First-principles data

wurtzite GaN (P63mc, #186), In substituting for Ga paired with B substituting for Ga, charge +1, spin 1/2, about C1 symmetry, nucleus: Ga with 4 N at 1.93 to 1.95 Å, 1.93 Å from the atom with the most spin, the higher in isotropic coupling's size of 2 such
functional: DD-PBE0 on HSE06 geometries
⁶⁹Ga quadrupolar coupling constant CQ: 13.0 MHz
Voronoi spin population of the atom: -0.004 electrons

monoclinic Ga2O3, Zr substituting for Ga paired with Li substituting for Ga, charge 0, spin 1/2, on the Ga site with 4 O at a mean 1.84 Å and the Ga site with 6 O at a mean 2.00 Å, about C1 symmetry, nucleus: Ga with 6 O at 1.92 to 2.07 Å, 2.0 Å from the atom with the most spin
functional: r2SCAN on HSE06 geometries
remark: the sign means little, as η is near 1
⁶⁹Ga quadrupolar coupling constant CQ: 9.01 MHz